DFT results

LAK on r2SCAN geometries gives an O atom (bonded to 1 In and 3 Zn; 3.37 Å from the defect) at an O vacancy holding one H (charge +1; as H on metal; the missing O was bonded to 1 In and 3 Zn; nearest metals Zn at 1.8 Å, Zn at 2.0 Å, In at 2.4 Å, Zn at 2.5 Å and Zn at 3.0 Å) in a-InZnO (In:Zn = 1:3) (remark: such values missed their lab check; a learned potential made the glass) an oxygen-17 quadrupolar coupling C_Q of 1.62 MHz.
HSE06 on r2SCAN geometries gives an O atom (bonded to 1 In and 3 Zn; 3.90 Å from the defect) at an O vacancy (charge +2; the missing O was bonded to 2 In and 1 Zn; nearest metals In at 2.4 Å, Zn at 2.6 Å, In at 2.8 Å, In at 3.0 Å and In at 3.1 Å) in a-InZnO (In:Zn = 2:1) (remark: such values missed their lab check; a learned potential made the glass) an oxygen-17 quadrupolar coupling C_Q of -3.24 MHz.
r2SCAN with semicore states predicts that an O atom (bonded to 1 In and 3 Zn at 1.93 to 2.43 Å) in a-InZnO (In:Zn = 1:5) (quenched structure 4, no defects) (remark: such values missed their lab check; a learned potential made the glass) has an oxygen-17 quadrupolar coupling C_Q of 2.56 MHz.
DFT (r2SCAN) gives an O atom (bonded to 3 Ga; to 2 Ga and 1 Zn without the defect; 2.82 Å from the defect) at an O vacancy holding one H (charge +1; as H on metal; the missing O was bonded to 3 Ga and 1 Zn; nearest metals Ga at 1.7 Å, Ga at 2.1 Å, Ga at 2.3 Å, Zn at 2.8 Å and Ga at 3.5 Å) in a-GaZnO (Ga:Zn = 5:1) (remark: such values missed their lab check; a learned potential made the glass) an oxygen-17 quadrupolar coupling C_Q of 4.96 MHz and a quadrupolar asymmetry of 0.67.